1. BaSr2RhIn intermetallic (P4/mmm): r2SCAN meta-GGA incompressibility 30 GPa
2. Pr3Au3Bi4 intermetallic (I-43d): r2SCAN+rVV10 incompressibility 77 GPa